IrPtNiGa (#129) by DFT-PBEsol => enthalpy of formation -0.3 eV/atom
Cd2Al2Se3Te2 (#164) by rev-vdW-DF2 => enthalpy of formation -0.5 eV/atom
Ba2PtPdSn4 (Amm2) by MACE-MPA-0 (machine-learned potential) => enthalpy of formation -0.7 eV/atom
Rb6O2ClBr (Cmmm) by MACE-MPA-0 (machine-learned potential) => enthalpy of formation -1.4 eV/atom
C14H14F2N2OZn (P-1) by r²SCAN+D3(BJ)-ATM => enthalpy of formation -0.3 eV/atom
LaZnGa2 (#63) by DFT-PBEsol => enthalpy of formation -0.5 eV/atom
Ag2HgSiSe2Te2 (#8), 58% unlike-species pairs, Cm ordering by DFT-r2SCAN => enthalpy of formation -0.2 eV/atom
BaLaPt (#129) by DFT-PBEsol => enthalpy of formation -0.7 eV/atom
LuOH (#216) by MACE-MPA-0 (machine-learned potential) => enthalpy of formation -2.5 eV/atom
GaAlN2 (P3m1), P3m1 order with 25% unlike pairs by DFT (LDA) (remark: doubtful: it includes the strain energy of another functional's geometry) => enthalpy of formation -1.3 eV/atom
LuAuP2 (#129) by DFT-HSE06 => enthalpy of formation -0.7 eV/atom
BaLiPt (P4/nmm) by PET-MAD-S 1.6 (machine-learned potential) => enthalpy of formation -0.7 eV/atom